With r²SCAN molecular dynamics, we obtain for the recoil ejection of Ru from the surface of pristine Ru(0001) after an uptake of 7.9 O atoms nm⁻² (outward normal kick of 11.2 eV, Ru site with 9 Ru-Ru and 2 Ru-O bonds to the surface, 1.16 Å down from the uppermost atom, 0.76 nm² surface cell at 0 K, one trajectory) a force pulling the Ru back (at 13.16 fs) of 5.68 eV/Å, a force pulling the Ru back (at 24.64 fs) of 2.16 eV/Å, a force pulling the Ru back (at 39.64 fs) of 1.78 eV/Å, a force pulling the Ru back (at 53.09 fs) of 2.49 eV/Å, a force pulling the Ru back (at 70.82 fs) of 2.65 eV/Å and a force pulling the Ru back (at 91.82 fs) of 2.76 eV/Å.